First-principles data

compound & symmetry & functional & calculated minimum vertical band gap [eV] \\
\hline
Hg2PbTe4Zn & R3m, #160 & hybrid DFT (HSE06) & 1.021 \\